{"compound": "P", "space_group": "P63/mmc", "method": "r2SCAN+D4 with the gap of HSE06, with independent particles", "imaginary refractive index k of the film at 193 nm": 2.16, "Re(ñ) of the film at 193 nm": 2.25}
{"compound": "Y-Pd-In compound Y₅Pd₂In₄", "space_group": "Pbam, #55", "method": "r2SCAN, with independent particles", "imaginary refractive index k of the film at 193 nm": 2.00, "Re(ñ) of the film at 193 nm": 1.12, "thickness for OD 3 at 193 nm [nm]": 56}
{"compound": "barium uranium nitride Ba₂UN₃", "space_group": "Cmme, #67", "method": "r2SCAN with the gap of HSE06, with independent particles", "imaginary refractive index k of the film at 193 nm": 1.26, "Re(ñ) of the film at 193 nm": 2.12}
{"compound": "Mg2NiGe", "space_group": "P21/m", "method": "r2SCAN, with independent particles", "imaginary refractive index k of the film at 193 nm": 2.12, "Re(ñ) of the film at 193 nm": 0.97, "thickness for OD 3 at 193 nm [nm]": 53}
{"compound": "Er-Mg-Rh compound ErMg₅Rh₆", "space_group": "Cmmm, #65", "method": "r2SCAN, with independent particles", "imaginary refractive index k of the film at 193 nm": 1.54, "Re(ñ) of the film at 193 nm": 1.26}
{"compound": "G-phase MnAl₁₂", "method": "r2SCAN, with independent particles", "imaginary refractive index k of the film at 193 nm": 2.42, "Re(ñ) of the film at 193 nm": 0.39}
{"compound": "yttrium scandium sulfide YSc₄S₆", "space_group": "Cmcm, #63", "method": "r2SCAN, with independent particles", "imaginary refractive index k of the film at 193 nm": 1.71, "Re(ñ) of the film at 193 nm": 2.22, "thickness for OD 3 at 193 nm [nm]": 61}
{"compound": "La-Pt-Ga compound La₃Pt₈Ga₃", "space_group": "C2/m, #12", "method": "r2SCAN, with independent particles", "imaginary refractive index k of the film at 193 nm": 1.82, "Re(ñ) of the film at 193 nm": 1.56, "thickness for OD 3 at 193 nm [nm]": 60}
{"compound": "zirconium aluminum nitride Zr₄AlN₂", "space_group": "Cmcm, #63", "method": "r2SCAN, with independent particles", "imaginary refractive index k of the film at 193 nm": 1.95, "Re(ñ) of the film at 193 nm": 1.92, "thickness for OD 3 at 193 nm [nm]": 54}
{"compound": "MgZr3Tc2", "space_group": "P4/mmm", "method": "r2SCAN, with independent particles", "imaginary refractive index k of the film at 193 nm": 2.49, "Re(ñ) of the film at 193 nm": 1.06, "thickness for OD 3 at 193 nm [nm]": 45}
{"compound": "Ho-Ir-Zn compound Ho₂Ir₂Zn", "space_group": "Immm, #71", "method": "r2SCAN, with independent particles", "imaginary refractive index k of the film at 193 nm": 1.86, "Re(ñ) of the film at 193 nm": 1.62}
{"compound": "Gd-Ag-Bi compound GdAgBi₂", "space_group": "P4/nmm, #129", "method": "r2SCAN, with independent particles", "imaginary refractive index k of the film at 193 nm": 2.00, "Re(ñ) of the film at 193 nm": 1.31}
{"compound": "lithium nickel fluoride Li₂Ni₃F₈", "space_group": "P4₃32, #212", "method": "r2SCAN+U with the gap of HSE06, with independent particles", "imaginary refractive index k of the film at 193 nm": 0.03, "Re(ñ) of the film at 193 nm": 1.63}
{"compound": "ZrSi2", "space_group": "Cmcm", "method": "r2SCAN, with independent particles", "imaginary refractive index k of the film at 193 nm": 2.95, "Re(ñ) of the film at 193 nm": 1.70, "thickness for OD 3 at 193 nm [nm]": 36}
{"compound": "mercury palladium telluride HgPd₂Te₃", "space_group": "P-3m1, #164", "method": "r2SCAN+rVV10, with independent particles", "imaginary refractive index k of the film at 193 nm": 1.53, "Re(ñ) of the film at 193 nm": 1.41}
{"compound": "La-Hg compound LaHg₂", "space_group": "P6/mmm, #191", "method": "r2SCAN+D4, with independent particles", "imaginary refractive index k of the film at 193 nm": 1.43, "Re(ñ) of the film at 193 nm": 0.76}